Simulation summary

According to r2SCAN on HSE06 geometries, a Si–In defect pair (Si$_{\mathrm{Hf}}$–In$_{\mathrm{Hf}}$) in monoclinic HfO$_{2}$ (P2$_{1}$/c, no. 14) (charge 0, spin 1/2, about C1 symmetry, nucleus: Hf with 7 O at 2.02 to 2.33 Å, 3.54 Å from the atom with the most spin) (remark: a lower, rearranged state exists; the isotropic part lacks core polarization) has a Hf-177 isotropic HFCC of -11.0 MHz and an axial part (A∥ − A$_{iso}$)/2 of the ¹⁷⁷Hf hyperfine tensor of 0.65 MHz.